thermal atomic layer deposition of Ir on Ir(111) from IrF₆ and Si₂H₆, with IrF₆ dosed first, doses: 10 Pa for 2 s then 100 Pa for 10 s, with 5 s purges; a mean-field microkinetic model on RPBE//rev-vdW-DF2 (worse than guessing on published processes) (remark: this model missed its lab check; some by-products' volatility is assumed; saturation is unsure, as dense layers rebuild the surface; no growth of Ir; that may be false, as this functional puts deposition too far uphill); net Ir GPC at 200 °C: 0.00 atoms/nm²; net Ir GPC at 300 °C: 0.10 atoms/nm²